DFT results

Ga2Te2Se (Cc)
functional: r2SCAN+rVV10
heat of formation: -0.48 eV/atom

La3Co (Pnma, No. 62), neutral La vacancy, Wyckoff position 8d at (0.15, 0.07, 0.67), in the La-rich limit
functional: r2SCAN
unrelaxed defect formation energy: 2.23 eV
ΔM_tot: -1.3 Bohr magnetons

HfZrO4 (Pc, No. 7), complex formed by a native O interstitial and a native O interstitial, ordered alloy structure
functional: r2SCAN
remark: the host may rearrange around O_i(+2)
binding energy E_b for O_i[0] + O_i[2+] -> (O_i–O_i)[2+] (isolated defects minus complex): 0.35 eV

Ag3PS4 (Pmn21), Ni on Ag's site, site 4b at 0.22 0.3 0.45
functional: HSE06
charge-state transition level (+/0) referenced to the VBM: 0.61 eV
charge-state transition level (+/0) under the CBM: 1.63 eV

SrLaGaO4 (I4mm), F on O's site, site 2a at 0 0 0.81
functional: r2SCAN with HSE06 band edges
remark: further charges may be stable
charge-state transition level (+/0) referenced to the VBM: 4.77 eV
charge-state transition level (+/0) under the CBM: 0.01 eV

Y2Mo2C3 (C2/m, No. 12), (100) surface plane, terminated by a half layer of C, with Y beneath
functional: r2SCAN
shift of the outer C atoms toward the vacuum, relative to the slab midplane: -0.28 Å

Ba2OTe (P4/nmm, No. 129), Te vacancy, at the allowed chemical potentials that minimize its formation energy
functional: r2SCAN+rVV10 with HSE06 band edges
defect formation energy with E_F halfway between the VBM and CBM: -0.97 eV

Ca2GaGeP (P21/m, No. 11), (001) surface plane, Ca-terminated, with Ge beneath
functional: r2SCAN+rVV10
average surface stress (f_xx + f_yy)/2 (positive in tension): -0.9 N/m